monoclinic Rb4HCl2F [P2/m]; r²SCAN+rVV10; enthalpy of formation -1.91 eV per atom
hexagonal AgCuBa2Sb2 [P-6m2]; r²SCAN+rVV10; enthalpy of formation -0.86 eV per atom
tetragonal Sn3Au4AgSr2 [P-4m2]; r2SCAN; enthalpy of formation -0.56 eV per atom
triclinic C7H5NO5 [P-1]; r²SCAN+rVV10; enthalpy of formation -0.42 eV per atom
Cs2CuMnI6 [I4/mmm]; r²SCAN+U+rVV10; enthalpy of formation -1.00 eV per atom
orthorhombic FeCaSi [Cmme]; r²SCAN+rVV10; enthalpy of formation -0.36 eV per atom
V6CoSn [Pm-3]; r2SCAN; enthalpy of formation -0.04 eV per atom
orthorhombic GeOF2 [Pnna]; r²SCAN+rVV10; enthalpy of formation -2.23 eV per atom
K(IF5)2(HF2) [I4/mcm]; r2SCAN; enthalpy of formation -1.89 eV per atom
tetragonal AgCuY2 [P4/mmm]; r2SCAN; enthalpy of formation -0.25 eV per atom
monoclinic PaSm2K2Se6 [C2/m]; r²SCAN+rVV10; enthalpy of formation -1.92 eV per atom
C16H12N2O4S [P-1]; r²SCAN+rVV10; enthalpy of formation -0.19 eV per atom
Y5In2Ge [I4/mcm]; r2SCAN; enthalpy of formation -0.57 eV per atom
monoclinic TiCu2Li2Te4 [C2/m]; r²SCAN+rVV10; enthalpy of formation -0.63 eV per atom
monoclinic In2RhBa3 [C2/c]; r2SCAN; enthalpy of formation -0.44 eV per atom
monoclinic ThKCl5 [C2/c]; r²SCAN+rVV10; enthalpy of formation -2.43 eV per atom
orthorhombic Zn2Au3Ba2 [Cmcm]; r2SCAN; enthalpy of formation -0.61 eV per atom
triclinic C13H15NO4 [P-1]; r²SCAN+rVV10; enthalpy of formation -0.23 eV per atom
CePdSb2 [P4/nmm]; r2SCAN; enthalpy of formation -0.94 eV per atom
orthorhombic CuCoZr2 [Amm2]; r2SCAN; enthalpy of formation -0.20 eV per atom
tetragonal Al3AuSc4 [P4/mmm]; r2SCAN; enthalpy of formation -0.56 eV per atom
monoclinic HfY2Rb2Se6 [C2/m]; r²SCAN+rVV10; enthalpy of formation -1.90 eV per atom
rhombohedral RuYb6O12 [R-3]; r2SCAN; enthalpy of formation -2.97 eV per atom
monoclinic ZnC2H6 [P2_1/c]; r²SCAN+rVV10; enthalpy of formation -0.06 eV per atom